BaSrO4 [Cmmm] by AFQMC → cohesive energy 4.502 eV/atom
CaSc4Ni5 [P4/mmm], (1 1 0)-oriented surface, film 9.0 angstroms in thickness by r²SCAN+rVV10 (remark: doubtful: it includes the strain energy of another functional's geometry) → surface energy 1.46 J/m²
Ti4Fe3Ni [Pmmm], Ta substituting for Ti (next to 8 Fe), 1 in 16 by DFT-r2SCAN → density of states within about 0.4 eV of the Fermi level 0.755 states/eV per atom
BaSi4O9 [P-6c2], Ru substituting for Si (4-fold site), 1 in 8 by DFT-PBEsol → substitution energy 7.39 eV
FeNbGe2 [P4/nmm], (1 0 0)-oriented surface, film 7.2 angstroms in thickness by DFT-HSE06 (remark: doubtful) → work function 4.37 eV
MgRuO4, (001)-oriented slab, ~10 Å thick, indexed on the ordered crystal's axes, outermost O replaced by S by DFT-HSE06 → largest spin moment on one atom 1.662 μB
PdAu3In [C2/c], Cd substitutional on In, 1 out of 6 by DFT-r2SCAN → density of states within about 0.4 eV of the Fermi level 0.279 states/eV per atom
KH3Cu2Se2O10 [C2/m], neutral Cu vacancy, 36-atom cell, from the pure elements by r²SCAN+D3(BJ) → formation energy 3.48 eV
Sc2BiO2 [I4/mmm], (1 0 1)-oriented surface, film 3.5 angstroms in thickness by DFT (LDA) → calculated band gap 0.00 eV
Hf2Cu2Ga [P4/mbm] by DFT-r2SCAN → lattice constant a 6.534 Å, lattice constant c 3.840 Å
PtCu3 [P63/mmc], (0001)-oriented surface, film 10.6 angstroms in thickness by MACE-MPA-0 (machine-learned potential) → surface energy 1.27 J/m²
SrZrO3 [Pmc21] by DD-r²SCANH → calculated band gap 5.70 eV
BeCd3O4 [Pmn21], Cu substitutional on Cd (site 2 of 2), 1 out of 12 by r²SCAN+D3(BJ)-ATM → substitution energy 1.60 eV
Zr3PdCu2Al3 [P31m], neutral antisite Cu on the Al sublattice, vs. pure elements, 27 atoms/cell by OFR2 (remark: doubtful: it includes the strain energy of another functional's geometry) → formation energy 1.29 eV
PtPS [P213], Cl substitutional on S, 1 out of 16 by DFT-r2SCAN → lattice constant a 5.855 Å, mean distance from the doped site to its nearest neighbour 2.107 Å, change in volume per atom 0.678 %
LuPb2 [I4/mmm], (101) surface, 3.6 Å film by DFT-HSE06 (remark: doubtful: it includes the strain energy of another functional's geometry) → surface energy 0.58 J/m²
YSc2Hf3CN5 [Cm] by DFT-r2SCAN → mean distance from N to its 6 nearest neighbours 2.301 Å, mean distance from C to its 6 nearest neighbours 2.294 Å
PdHg [P213], (1 1 0)-oriented surface, film 11.0 angstroms in thickness by DFT-PBEsol → work function 4.65 eV
AgIn4 [I4/m] by PET-OMAD-S (machine-learned potential) (remark: without LO-TO splitting) → highest zone-center phonon frequency 120 cm⁻¹
Au7In6Sn2 [R3], Ga substitutional on In (11-fold site), 1 out of 12 by DFT-PBEsol → density of states within about 0.4 eV of the Fermi level 0.373 states/eV per atom
Zn2In4Se5S3 [Pm] by r²SCANh (remark: doubtful: it includes the strain energy of another functional's geometry) → energy of mixing from ZnIn2S4 and ZnIn2Se4 in the R3m structure 3.226 meV/atom
FeSi2 [P4/mmm], Ti substitutional on Si, 1 out of 16 by DFT-PBEsol → substitution energy 0.35 eV
MgCdHg3Te5 [Imm2] by DFT-PBEsol → formation energy -0.32 eV per atom
Ti2TaW2N5 [P3m1], neutral Ta vacancy, 40-atom cell, from the pure elements by MACE-MPA-0 (machine-learned potential) → formation energy 1.78 eV
Cu2Ge [P4/nmm], neutral native Ge interstitial, cell size N_atoms = 24 by DFT-PBEsol → density of states within about 0.4 eV of the Fermi level 0.294 states/eV per atom
VO [P4/nmm], (0 0 1)-oriented surface, film 4.5 angstroms in thickness by mBEEF → net magnetic moment 1.44 μB per atom
TaWN [P4/nmm], Nb substitutional on Ta, 1 out of 8 by DFT-r2SCAN → density of states within about 0.4 eV of the Fermi level 0.251 states/eV per atom
WPd9Zn2 [P4/mmm] by DFT-r2SCAN → lattice constant a 3.875 Å, lattice constant c 11.72 Å
TiIrCuAl [F-43m], (110) surface, 6.4 Å film by DFT-r2SCAN → mean distance to the nearest neighbour 2.549 Å, distance between the film's outermost nuclei 4.338 Å, shortest distance between two atoms 2.483 Å
LiCNS [Pnma], Se substitutional on S, 1 out of 16 by DFT-HSE06 → lattice constant a 12.62 Å, lattice constant b 3.716 Å, lattice constant c 5.307 Å, mean distance from the doped site to its nearest neighbour 1.779 Å, change in volume per atom 0.817 %
TmFe4Si2 [P42/mnm], (100) surface, 3.5 Å film by PBEsol+DMFT → largest lasting moment of a d shell in the paramagnet 2.249 μB, largest instantaneous moment of a d shell 2.587 μB
La2PdPtGe2N2 [P-4m2] by PBEsol+DMFT → largest lasting moment of a d shell in the paramagnet 0.028 μB, largest instantaneous moment of a d shell 0.754 μB, mass enhancement of the quasiparticles 1.007